TaTiWMo (P4mm) by hybrid DFT (HSE06) (remark: without LO-TO splitting) → highest phonon wavenumber at q = 0 (without LO–TO splitting) 280 cm⁻¹
orthorhombic ordered Si<sub>0.5</sub>Ge<sub>0.125</sub>Sn<sub>0.375</sub> (Pmm2), at 2 GPa by GFN1-xTB (tight binding) (remark: without LO-TO splitting) → highest phonon wavenumber at q = 0 (without LO–TO splitting) 500 cm⁻¹
tetragonal Ni<sub>2</sub>CuAl<sub>4</sub> (I4/mmm) by DFT (PBEsol) (remark: without LO-TO splitting) → highest phonon wavenumber at q = 0 (without LO–TO splitting) 389 cm⁻¹
GePbCSn (P-4m2) by MACE-MPA-0 (machine-learned potential) (remark: without LO-TO splitting) → highest phonon wavenumber at q = 0 (without LO–TO splitting) 392 cm⁻¹